elpasolite AlF6K2Li by HSE → calculated E_gap 10.2 eV
potassium hexahydridoplatinate(IV) (K2PtH6) (space group Fm-3m) by GW (G₀W₀@r2SCAN) → calculated E_gap 6.7 eV
C7H14CuN4S2 (space group P21) by HSE → calculated E_gap 3.1 eV
O8SbSrV2 (space group C2/m) by HSE → calculated E_gap 0.0 eV
BaPu2O4 (space group Fd-3m) by HSE → calculated E_gap 1.2 eV
Cl4GeTl2 (space group I4/mmm) by HSE → calculated E_gap 1.9 eV
Zr3PdC (space group Cmcm) by r²SCAN → calculated E_gap 0.0 eV
Ga3La (space group P63/mmc) by r²SCAN → calculated E_gap 0.0 eV
K2LiBO3 (space group C2) by HSE → calculated E_gap 5.5 eV
NaScZrO4 (space group Pmc21) by HSE → calculated E_gap 5.5 eV
Au9BiSr2 (space group R-3m) by HSE → calculated E_gap 0.0 eV
CrTe8Ti4 (space group C2/m) by r2SCAN+rVV10 → calculated E_gap 0.0 eV
CaH7Zr2 (space group I4mm) by r²SCAN → calculated E_gap 0.0 eV
trisodium hexachlororhodate (Na3RhCl6) (space group P-31c) by HSE → calculated E_gap 3.6 eV
LaMnNiP2 (space group I-4m2) by r²SCAN → calculated E_gap 0.0 eV
Cd4ZnS5 (space group R3m) by HSE → calculated E_gap 2.2 eV
HILi2O (space group Pnma) by HSE → calculated E_gap 5.5 eV
Br5CsIn2Mn (space group I4/mcm) by HSE → calculated E_gap 3.1 eV
CuLi2S4Sb (space group I-42m) by r²SCAN → calculated E_gap 1.0 eV
O6PuRb6 (space group R-3) by r2SCAN+U → calculated E_gap 1.4 eV
La2Mo2N5 (space group P4/mmm) by r²SCAN → calculated E_gap 0.0 eV
Cs3PrSm2Se6 (space group C2/m) by HSE (remark: 4f levels left out) → calculated E_gap 2.6 eV
C10H26IKN2O6 (space group P-1) by HSE → calculated E_gap 6.0 eV
C14H16O2Pd (space group C2221) by HSE → calculated E_gap 3.0 eV
Rb2SrBr4 (space group Pbam) by HSE → calculated E_gap 5.5 eV
Sr3Al2N4 (space group C2/c) by HSE → calculated E_gap 3.2 eV
SrGe2O3S2 (space group P21/c) by r²SCAN → calculated E_gap 3.1 eV; vs lab value: SrGe2O3S2 (monoclinic): band gap 3.73 eV
RbMgVCl6 (space group C2) by HSE → calculated E_gap 3.0 eV
Sr2CuPoO6 (space group I4/m) by HSE → calculated E_gap 1.1 eV
CeEuTe4 (space group P4mm) by HSE → calculated E_gap 0.0 eV
Rb2CeCl6 (space group P-3m1) by HSE → calculated E_gap 3.1 eV
Ag2ScSr (space group P4/mmm) by r²SCAN → calculated E_gap 0.0 eV